crystal & case & functional & remark & ordinary component of the high-frequency dielectric tensor, E ⊥ c & extraordinary component of the high-frequency dielectric tensor, E ∥ c \\
\hline
AlN (wurtzite), Mg content 16.7% and Si content 16.7% of cation sites & (0001) film, εxx = εyy = 0%, single SQS cell (Al32Mg8Si8N48) & LDA & the same calculation in r2SCAN+rVV10 missed its lab check & 4.51 & 4.73 \\
wurtzite GaN with Y on 16.7% of the cation sites & (0001) film at +2% biaxial strain, one quasi-random Ga40Y8N48 cell & r2SCAN+rVV10 & this method missed its lab check & 5.90 & 5.89 \\
wurtzite AlN with Sc on 33.3% of the cation sites, with the dopants filling adjacent basal planes in turn & stress-free, Al32Sc16N48 cell & LDA & the same calculation in r2SCAN+rVV10 missed its lab check & 5.48 & 5.51 \\
GaN (wurtzite), Zn content 4.17% and Si content 4.17% of cation sites & fully relaxed, single Ga44Zn2Si2N48 SQS & GGA-PBEsol & the same calculation in r2SCAN+rVV10 missed its lab check & 5.82 & 6.01 \\
GaN (wurtzite), Li content 4.17% and Si content 8.33% of cation sites & fully relaxed, single Ga42Si4Li2N48 SQS & r2SCAN+rVV10 & this method missed its lab check & 5.25 & 5.40 \\
wurtzite GaN with charge-compensating vacancies on 4.17% of cation sites and 4.17% of N sites & Ga46N46 supercell, cell shape and volume relaxed to zero stress & LDA & the same calculation in r2SCAN+rVV10 missed its lab check & 6.00 & 5.98 \\
wz-GaN with a cation-site Lu concentration of 33.3% & fully relaxed, single Ga32Lu16N48 SQS & GGA-PBEsol & the same calculation in r2SCAN+rVV10 missed its lab check & 6.33 & 6.52 \\
wurtzite GaN with La on 8.33% of the cation sites & (0001) film at 0% biaxial strain, one quasi-random Ga44La4N48 cell & r²SCAN & the same calculation in r2SCAN+rVV10 missed its lab check & 5.81 & 5.94 \\
wz-ZnO with a cation-site Ca concentration of 25% & (0001) film, εxx = εyy = +1%, single SQS cell (Zn36Ca12O48) & r2SCAN+rVV10 & this method missed its lab check & 3.96 & 3.95 \\
AlN (wurtzite), Zn content 8.33% and Ta content 4.17% of cation sites & fully relaxed, single Al42Zn4Ta2N48 SQS & HSE06 & the same calculation in r2SCAN+rVV10 missed its lab check & 4.39 & 4.57 \\
GaN (wurtzite), Zn content 16.7% and Zr content 16.7% of cation sites & (0001) film, εxx = εyy = -2%, single SQS cell (Ga32Zn8Zr8N48) & GGA-PBEsol & the same calculation in r2SCAN+rVV10 missed its lab check & 6.65 & 6.93 \\
wurtzite Al0.83Sc0.17N with Lu on 8.33% of the cation sites & stress-free, one quasi-random Al36Sc8Lu4N48 cell & r2SCAN+rVV10 & this method missed its lab check & 4.81 & 5.03 \\
wurtzite-type Al0.75Sc0.25N containing Si at 6.25% of cation sites and charge-balancing cation vacancies at 2.08% of cation sites & (0001) film, εxx = εyy = +1%, single SQS cell (Al32Sc12Si3N48) & GGA-PBEsol & the same calculation in r2SCAN+rVV10 missed its lab check & 5.24 & 5.52 \\
wz-GaN with a cation-site Sc concentration of 16.7% & (0001) film, εxx = εyy = -3%, single SQS cell (Ga40Sc8N48) & r2SCAN+rVV10 & this method missed its lab check & 5.46 & 5.77 \\
wurtzite ZnO with La on 12.5% of the cation sites and compensating vacancies on 6.25% of the cation sites & stress-free, one quasi-random Zn39La6O48 cell & r2SCAN+rVV10 & this method missed its lab check; the cell is held, and may deform if free & 4.21 & 4.28 \\
AlN (wurtzite), Ca content 12.5% and Ge content 12.5% of cation sites & fully relaxed, single Al36Ca6Ge6N48 SQS & HSE06 & the same calculation in r2SCAN+rVV10 missed its lab check & 4.42 & 4.54 \\
AlN (wurtzite), Ca content 8.33% and Hf content 8.33% of cation sites & (0001) film, εxx = εyy = -3%, single SQS cell (Al40Ca4Hf4N48) & r2SCAN+rVV10 & this method missed its lab check & 4.58 & 4.84 \\
AlN (wurtzite), Mg content 4.17% and Sn content 4.17% of cation sites & fully relaxed, single Al44Mg2Sn2N48 SQS & GGA-PBEsol & the same calculation in r2SCAN+rVV10 missed its lab check & 4.67 & 4.91 \\
wurtzite GaN with Y on 41.7% of the cation sites & stress-free, one quasi-random Ga28Y20N48 cell & GGA-PBEsol & the same calculation in r2SCAN+rVV10 missed its lab check & 6.69 & 6.75 \\
wurtzite AlN with La on 8.33% of the cation sites & (0001) film at +1% biaxial strain, one quasi-random Al44La4N48 cell & r²SCAN & the same calculation in r2SCAN+rVV10 missed its lab check & 4.67 & 4.80 \\
wurtzite AlN with Mg on 8.33% of the cation sites and Si on 8.33% of the cation sites & (0001) film at -2% biaxial strain, one quasi-random Al40Mg4Si4N48 cell & LDA & the same calculation in r2SCAN+rVV10 missed its lab check & 4.44 & 4.72 \\
wurtzite GaN with Dy on 4.17% of the cation sites & stress-free, one quasi-random Ga46Dy2N48 cell & LDA & the same calculation in r2SCAN+rVV10 missed its lab check & 5.79 & 5.95 \\
GaN (wurtzite), Mg content 25% and Nb content 12.5% of cation sites & fully relaxed, single Ga30Mg12Nb6N48 SQS & r²SCAN & the same calculation in r2SCAN+rVV10 missed its lab check & 5.70 & 5.95 \\
wurtzite GaN with Zn on 16.7% of the cation sites and Ti on 16.7% of the cation sites & (0001) film at 0% biaxial strain, one quasi-random Ga32Zn8Ti8N48 cell & GGA-PBEsol & the same calculation in r2SCAN+rVV10 missed its lab check & 6.77 & 7.07 \\
wurtzite Al0.67Sc0.33N with Ga on 8.33% of the cation sites & stress-free, one quasi-random Al28Sc16Ga4N48 cell & LDA & the same calculation in r2SCAN+rVV10 missed its lab check & 5.45 & 5.75 \\
Be-substituted wurtzite Al0.67Sc0.33N, 18.8% on cation sites, with 6.25% of N sites vacant to compensate & fully relaxed, single Al23Sc16Be9N45 SQS & GGA-PBEsol & the same calculation in r2SCAN+rVV10 missed its lab check & 5.44 & 5.81 \\
wz-Al0.75Sc0.25N with a cation-site Y concentration of 16.7% & fully relaxed, single Al28Sc12Y8N48 SQS & r²SCAN & the same calculation in r2SCAN+rVV10 missed its lab check & 5.21 & 5.40 \\
wurtzite GaN with Mg on 16.7% of the cation sites and Si on 16.7% of the cation sites & (0001) film at +2% biaxial strain, one quasi-random Ga32Mg8Si8N48 cell & LDA & the same calculation in r2SCAN+rVV10 missed its lab check & 5.46 & 5.53 \\
AlN (wurtzite), Ga content 16.7% and Lu content 16.7% of cation sites & fully relaxed, single Al32Ga8Lu8N48 SQS & r2SCAN+rVV10 & this method missed its lab check & 4.83 & 4.98 \\
wurtzite-phase AlN in which 2.08% of the anions are replaced by carbon and 2.08% by oxygen & Al48CN46O supercell, cell shape and volume relaxed to zero stress & HSE06 & the same calculation in r2SCAN+rVV10 missed its lab check & 4.14 & 4.33 \\
wurtzite GaN with In on 16.7% of the cation sites & (0001) film at 0% biaxial strain, one quasi-random Ga40In8N48 cell & r²SCAN & the same calculation in r2SCAN+rVV10 missed its lab check & 5.72 & 5.90 \\
wurtzite AlN alloyed with Sc at 50% of cation sites, where Sc-containing and Sc-free basal cation planes alternate & Al24Sc24N48 supercell, cell shape and volume relaxed to zero stress & LDA & the same calculation in r2SCAN+rVV10 missed its lab check & 5.94 & 5.92 \\